Simulation summary

The reaction O-[C3H9Si]* + Y(MeCp)3 → O-Y(MeCp)2* + [C3H9Si]MeCp (Y(MeCp)3 = tris(methylcyclopentadienyl)yttrium) at a full inhibitor layer of (dimethylamino)trimethylsilane (bound by SiMe3(NMe2) + H* → SiC3H9* + C2H7N; 2.5 per nm²), less one molecule per cell, on OH-terminated amorphous HfO<sub>2</sub> (6.7 OH nm⁻²) (1.19 nm² periodic slab model) was studied in r2SCAN+rVV10 (remark: not checked against measurements; a higher saddle may lie on the way; a spectator ligand has slipped on or left its metal; one patch of a glass that a learned potential made), where its transition-state energy (relative to the separated reactants) equals 2.51 eV and its activation barrier (from the adsorbed state) equals 3.60 eV.
Within r2SCAN+rVV10, the reaction TiBr4 → TiBr3* + Br* at a full inhibitor layer of (dimethylamino)trimethylsilane (bound by SiMe3(NMe2) → SiC5H14N* + ½ H2; 1.9 per nm²), less one molecule per cell, on bare Ru(0001) (1.57 nm² cell) (remark: not checked against measurements; an unconfirmed saddle; the inhibitors move aside, over an unknown barrier) is found to have a transition-state energy (relative to the separated reactants) of -3.93 eV, an activation barrier (from the adsorbed state) of 0.50 eV and a shift of the transition-state energy by the inhibitor (inhibited less uninhibited surface, each at its best site) of 0.42 eV.
The reaction ZrCp(NMe2)3 → C11H22N3Zr* + H* (by C-H scission; ZrCp(NMe2)3 = (cyclopentadienyl)tris(dimethylamido)zirconium) at a full inhibitor layer of aniline (bound by aniline → C6H6N* + ½ H2; 2.7 per nm²), less one molecule per cell, on clean (110) facet of W (1.48 nm² periodic slab model) was studied in rev-vdW-DF2//r2SCAN+rVV10 (remark: not checked against measurements), where its transition-state energy (relative to the separated reactants) equals -0.67 eV, its activation barrier (from the adsorbed state) equals 0.77 eV, its shift of the transition-state energy by the inhibitor (inhibited less uninhibited surface, each at its best site) equals 2.29 eV and its reaction energy (from the separated reactants to the adsorbed products) equals -1.56 eV.
Within r2SCAN+rVV10, the reaction Mo(CO)6 → Mo(CO)5* + CO* at a full inhibitor layer of 1-hexyne (bound by BuCCH → C6H9* + ½ H2; 5.6 per nm²), less one molecule per cell, on clean (100) surface of TiN (1.78 nm² periodic slab model) (remark: not checked against measurements; from a constrained structure, not a true saddle) is found to have a transition-state energy (relative to the separated reactants) of 0.80 eV, an activation barrier (from the adsorbed state) of 1.43 eV and a shift of the transition-state energy by the inhibitor (inhibited less uninhibited surface, each at its best site) of 1.89 eV.
Within ωB97M-V//r2SCAN+rVV10, the reaction O-H* + Ru(tmm)(CO)3 → O-Ru(CO)3(tmm·H)* (Ru(tmm)(CO)3 = tricarbonyl(trimethylenemethane)ruthenium) at a full inhibitor layer of (3-aminopropyl)triethoxysilane (bound by APTES + H* → SiC7H18NO2* + C2H6O; 0.7 per nm²) on methylated amorphous SiO2 (a model of SiOCH), with 2.8 Si-CH3 and 1.4 OH per nm² (1.45 nm² cell) (remark: not checked against measurements; one patch of a glass that a learned potential made; the slab may have a lower form) is found to have a transition-state energy (relative to the separated reactants) of 1.07 eV, an activation barrier (from the adsorbed state) of 1.78 eV, a shift of the transition-state energy by the inhibitor (inhibited less uninhibited surface, each at its best site) of 0.43 eV and a reaction energy (from the separated reactants to the adsorbed products) of -0.25 eV.
Within optB88-vdW//r2SCAN+rVV10, the reaction Ru(tmm)(CO)3 → Ru(tmm)(CO)2* + CO* (Ru(tmm)(CO)3 = tricarbonyl(trimethylenemethane)ruthenium) at a full inhibitor layer of 1-hexene (bound by BuCHCH2 → C6H11* + ½ H2; 2.7 per nm²), less one molecule per cell, on bare Cu(111) (1.48 nm² cell) (remark: not checked against measurements; an unconfirmed saddle; the inhibitors move aside, over an unknown barrier) is found to have a transition-state energy (relative to the separated reactants) of -0.12 eV, an activation barrier (from the adsorbed state) of 0.42 eV and a shift of the transition-state energy by the inhibitor (inhibited less uninhibited surface, each at its best site) of -0.08 eV.